When TiGa2Al (I4/mmm) is calculated with TM, the enthalpy of formation is -0.45 eV per atom.
We ran PBEsol on Pb3SeTe2 (C2/c) and found that its enthalpy of formation is -0.42 eV per atom.
When intermetallic PdAuSn (F-43m) is calculated with SevenNet-0 (machine-learned potential), the enthalpy of formation is -0.17 eV per atom.
We ran PET-OMat-S (machine-learned potential) on Ca3La3Rh3PdPt2 (C2) and found that its v_t (polycrystal) is 1.783 km/s and its θ_D^el is 207.0 K.
When Cd2Mg3S3Se2 (Imm2) is calculated with GW (G₀W₀@r²SCAN) (remark: doubtful: differences from other cells or methods may come from unequal k-meshes, smearings or other settings), the calculated minimum direct band gap is 3.209 eV.
When SrBeAsH (P3m1) is calculated with r2SCAN, the electron band mass is 0.56 mₑ.
When intermetallic BaZn2Al2 (P4/mmm) is calculated with PBEsol, the bulk modulus B_0 is 56 GPa.
We ran r2SCAN on radium magnesium bismuth hydride (RaMgBiH) (P3m1) and found that its enthalpy of formation is -0.75 eV per atom.
When intermetallic Ti3NbCu2 (P4/mmm) (in the Ti3NbPd2 lattice) is calculated with BEEF-vdW, the electronic density of states near the Fermi level (within about 0.2 eV) is 1.288 states/eV per atom, the spin polarisation in the vicinity of the Fermi level is 1.84 % and the largest on-site spin moment is 0.764 Bohr magnetons.
When CdBiO2I (I4mm) is calculated with HSE06, the ρ_calc is 7.609 g cm⁻³, the average nearest-neighbor distance is 2.478 Å, the lattice parameter a is 3.962 Å, the c is 13.36 Å and the average Cd-site bond length (4 nearest neighbors) is 2.290 Å.
We ran PET-MAD-S 1.6 (machine-learned potential) on barium iridium oxide (Ba2IrO4) (I4/mmm) (+1% (110) biaxial strain) (remark: without LO-TO splitting) and found that its highest-frequency Γ mode without LO–TO splitting is 554 cm⁻¹.
We ran MACE-MPA-0 (machine-learned potential) on intermetallic Ti5Pb (Cmmm) and found that its enthalpy of formation is -0.04 eV per atom.